crystal, space group, case, method, remark, heat of formation [eV per atom], experimental value
Mg2CdCaSe4, Cm, -, DFT-PBEsol, -, -1.16, -
NbSc2SbO8, No. 8, -, MACE-MPA-0 (machine-learned potential), -, -2.81, -
In2GaP2As, P3m1, -, DFT-PBEsol, -, -0.22, -
VNbC2, R-3m, -, PET-MAD-S 1.6 (machine-learned potential), -, -0.62, -
ordered Al0.5Ga0.5N, No. 156, -, DFT-PBE, -, -0.91, -
Ga8NiLu2, No. 123, -, DFT-PBE, -, -0.46, -
SnMn2CoO6, No. 146, -, DFT-PBE, -, -1.34, -
galena (lead monosulfide), -, started as rocksalt, DFT-PBE, -, -0.64, formation enthalpy = -100.4 kJ/mol (298 K)
GaSb (gallium(III) antimonide), No. 194, -, DFT-PBE, -, 0.06, GaSb (F-43m): formation enthalpy = -43.9 kJ/mol (298 K)
Sn2Zr2SSe7, No. 8, -, PBE+D3(BJ), -, -0.84, -
zincblende mercury(II) selenide, -, -, PET-OMAD-S (machine-learned potential), -, -0.20, formation enthalpy = -43.3 kJ/mol
SrAsFeReO6, No. 146, -, DFT-PBE, -, -1.58, -
Ta5NbC3N3, Imm2, -, DFT-r2SCAN, doubtful: it includes the strain energy of another functional's geometry, -0.85, -
trigonal GST147, -, -, vdW-DF-cx, doubtful: it includes the strain energy of another functional's geometry, -0.14, "formation enthalpy = -135.32 kJ/mol (layered tetradymite-like, 298 K, silver-saturated, extrapolated from 455-505 K, EMF of galvanic cells)"
Hg3Au, No. 223, -, optB88-vdW, -, -0.02, -
V3Mn2CoC, Fd-3m, -, DFT-PBE, -, -0.23, -
AlInS3, No. 167, -, DFT-PBE, -, -0.66, -
CuInO2 (copper indium oxide), No. 99, -, DFT (LDA), doubtful: it includes the strain energy of another functional's geometry, -0.92, -
Au3NaS2, No. 12, -, PET-MAD-S 1.6 (machine-learned potential), -, -0.32, -
ZrSiC2, No. 186, -, SCAN, doubtful: it includes the strain energy of another functional's geometry, -0.11, -
Al3P2Sb, No. 156, -, LDA+SOC, doubtful: it includes the strain energy of another functional's geometry, -0.37, -
Co7Mo3Nb3, No. 160, -, BLYP, doubtful: it includes the strain energy of another functional's geometry, -0.02, -
ordered Sn0.5Ge0.5Te, No. 166, -, DFT-PBEsol, doubtful: it includes the strain energy of another functional's geometry, -0.17, -
Sn8S2Se3Te3, No. 25, -, RPBE, doubtful: it includes the strain energy of another functional's geometry, -0.29, -
SnZrSr2O6, No. 127, -, DFT-r2SCAN, doubtful: it includes the strain energy of another functional's geometry, -3.08, -
FeCoPtNi, Pmmm, -, DFT-PBE, -, -0.15, -
nickeline (NiAs), P63/mmc, started as P63/mmc, DFT-PBE, -, -0.29, "formation enthalpy = -72 kJ/mol (hexagonal, 298 K)"
HfPtS2Se2, P2/m, -, rev-vdW-DF2, -, -0.98, -
Hg5S2Se2Te, C222, -, TPSS, doubtful: it includes the strain energy of another functional's geometry, -0.11, -
SnCuIn2, No. 156, -, DFT-PBE, -, 0.10, -
Hf3SnO8, P-4m2, -, DFT-r2SCAN, doubtful: it includes the strain energy of another functional's geometry, -3.34, -
HfTiS2Se2, C2, -, PW91, doubtful: it includes the strain energy of another functional's geometry, -1.07, -